First-principles data

Na3TbBi2S6 (sodium terbium bismuth sulfide) [C2/m] by r²SCAN → mean atomic volume 23.6 A^3/atom
K2Pt(H2O2)(CN)4 [C2/c] by r²SCAN → avg. Bader charge (K) 0.90 e, avg. Bader charge (Pt) 0.65 e, avg. Bader charge (C) 0.87 e, avg. Bader charge (O) -0.65 e, avg. Bader charge (N) -1.47 e, avg. Bader charge (H) 0.62 e
K3Dy3PaS8 (potassium dysprosium protactinium sulfide) [R-3m] by r2SCAN+rVV10 → mn* parallel to the (001) plane 0.83 mₑ, electron effective mass me* along the c direction 0.89 mₑ
Ti-Nb-In compound Ti3Nb2In2 [C2/m] by r²SCAN → magnetic moment at the Nb site 0.16 μ_B
KNa2CuO2 (potassium sodium copper oxide) [I4mm] by HSE06 → calculated minimum vertical gap between the valence and conduction bands 3.72 eV, calculated Eg (with SOC) 3.24 eV
Rh2MoO6 (rhodium molybdenum oxide) [P4_2/mnm] by r²SCAN → Im ε_inter at ħω = 3 eV 6.1, Im ε_inter at ħω = 5 eV 6.0
C12H13N3S [P-1] by r2SCAN+rVV10 → elastic tensor component C24 1.0 GPa, elastic tensor component C25 0.0 GPa, elastic tensor component C26 -0.1 GPa, elastic tensor component C34 -2.1 GPa, elastic tensor component C35 2.1 GPa, elastic tensor component C36 -3.2 GPa
CsRbSb2O4 [C2] by r²SCAN → energy above the hull (EAH) 7 meV atom⁻¹, cohesive energy (E_coh) 3.86 eV/atom, D_calc 4.78 g/cm^3, formation energy with SOC -1.620 eV/atom
C8H5F3N2 [P3_2] by r2SCAN+rVV10 → elastic tensor component C15 0.7 GPa
CrV16O41 [Pmm2] by r2SCAN+U+rVV10 → effective DOS Nv (T = 300 K) 2e+20 cm⁻³, valence-band separation Ev1 − Ev2 within the VBM spin channel 0.04 eV, E_VBM − E_VBM(opposite spin) 1.98 eV
KSi2O3N [P6_322] by r²SCAN → r2SCAN Eg w/o SOC 4.61 eV
B1 indium nitride by HSE06 → calculated band gap Eg 0.96 eV [measured: InN (phase not stated): band gap = 0.7 eV (approximate, revised value)]
La2Sc2Bi2P (lanthanum scandium bismuth phosphide) [I4/mmm] by r2SCAN+rVV10 (remark: metallic, and in good metals electrons carry most of the heat) → bulk modulus divided by modulus of rigidity 1.85, longitudinal speed of sound 4.03 km s⁻¹, transverse wave speed cT 2.26 km s⁻¹, average elastic wave velocity vm 2.52 km s⁻¹, Debye temperature TD 245 K, minimum lattice thermal conductivity κ_min 0.51 W/(m K)
Sr-Rh-Pd-Sn compound Sr2RhPd4Sn3 [P-4m2] by r²SCAN → unscreened intraband plasma energy 4.23 eV, minimum Drude plasma frequency over polarization directions 2.83 eV, lowest plasmon energy 12.20 eV, plasmonic quality factor −ε1/ε2 at 633 nm 0.64, solar absorptance of an opaque sample 36 %, visible light transmission (VLT) through a 10 nm film 39 %
InGa3Bi [C2/m] by r²SCAN → mean atomic volume 23.8 A^3/atom
ScNi3Zn9 [C2/m] by r²SCAN → intraband plasma frequency 4.09 eV, rms Fermi velocity ⟨v_F²⟩^(1/2) 4.84 ×10⁵ m/s, ρλ 15.1 ×10⁻¹⁶ Ω m², minimum plasma frequency 3.65 eV, highest plasma frequency ωp in any direction 4.48 eV, resistivity × MFP along the best axis 13.1 ×10⁻¹⁶ Ω m²
Ti6PtSb2 [P-62m] by r²SCAN → DOS(EF) (with SOC) 0.77 per eV per atom
LiCeOSe [P4/nmm] by r²SCAN → EFG Vzz (Li) -0.029 ×10²¹ V/m², electric field gradient asymmetry η at the lithium nucleus 0.12, magnitude of e²qQ/h at the Li site 0.028 MHz, highest NQR transition frequency for Li 0.014 MHz, EFG Vzz (O) -0.51 ×10²¹ V/m², electric field gradient asymmetry η at the oxygen nucleus 0.86
Zn2PdF8 [C2/m] by r2SCAN shifted to the HSE06 gap → photon energy at which the direct absorption coefficient reaches 1 μm⁻¹ 3.86 eV, calculated absorption onset relative to the band gap 0.14 eV, photon energy at which the direct absorption coefficient reaches 10 μm⁻¹ 4.08 eV, absorption coefficient at 589 nm from direct transitions 0.00 per μm, ideal solar cell efficiency for a 0.5 μm thick absorber with direct absorption only 0.1 %
BaLa2CoS5 (barium lanthanum cobalt sulfide) [I4/mcm] by r²SCAN → elastic tensor component C11 103 GPa, elastic tensor component C12 44.7 GPa, elastic tensor component C13 39.9 GPa, elastic tensor component C33 110 GPa, elastic tensor component C44 36.6 GPa, elastic tensor component C66 39.3 GPa
Ta2NiRu5B2 (tantalum nickel ruthenium boride) [P4/mbm] by r²SCAN → enthalpy of formation -0.43 eV/atom
LiTlSnBr4 [P21/m] by r2SCAN+rVV10 → EFG Vzz (Li) -0.021 ×10²¹ V/m², electric field gradient asymmetry η at the lithium nucleus 0.07, magnitude of e²qQ/h at the Li site 0.021 MHz, highest NQR transition frequency for Li 0.010 MHz, EFG Vzz (Tl) -9.32 ×10²¹ V/m², electric field gradient asymmetry η at the thallium nucleus 0.40
Mn4Pt15Ga [P4/mmm] by r²SCAN → magnitude of the spin contribution to the manganese magnetic moment in the presence of SOC 4.05 μ_B, net spin moment μS from a spin-orbit calculation 18.18 μB per formula unit
BaPd2PtAs2 (barium palladium platinum arsenide) [I4/mmm] by r²SCAN → Im ε_inter at ħω = 3 eV 8.8, Im ε_inter at ħω = 5 eV 6.7
PrEuCuS3 [Pnma] by r²SCAN → distance between the nearest copper and sulfur atoms 2.31 Å, distance between the nearest praseodymium and sulfur atoms 2.88 Å, distance between the nearest europium and sulfur atoms 2.98 Å
La-Sn compound La3Sn [Pm-3m] by r²SCAN → logarithmic volume derivative of the magnetic moment 12.7, bulk modulus 41.6 GPa
Sr-Pt-Ga compound SrPt6Ga4 [P-6m2] by r²SCAN → mean atomic volume 16.7 A^3/atom
V-Fe-Pt compound V2FePt9 [P4/mmm] by r²SCAN → EFG Vzz (V) -2.58 ×10²¹ V/m², electric field gradient asymmetry η at the vanadium nucleus 0.00, magnitude of e²qQ/h at the V site 3.24 MHz, highest NQR transition frequency for V 0.695 MHz, EFG Vzz (Fe) 3.15 ×10²¹ V/m², electric field gradient asymmetry η at the iron nucleus 0.00
Cr2B [C2/m] by r²SCAN → colour parameter L* 81, color coordinate a* -1, b* coordinate in CIELAB colour space 1, C*ab 1
CaLa2C [P-3m1] by r²SCAN → distance between the nearest lanthanum and carbon atoms 2.62 Å, minimum Ca–Ca interatomic distance 3.80 Å
C14H18CuMo4N10O13 [P-1] by r2SCAN+rVV10 → band-gap shift per unit pressure -72.4 meV/GPa, calculated bandgap volume deformation potential αV 2.11 eV, calculated volume deformation potential of the minimum direct band gap 2.18 eV, bulk modulus 29.1 GPa
Hf5Fe4Ir [P4/mmm] by r²SCAN → net magnetic moment μ 0.00 μB per atom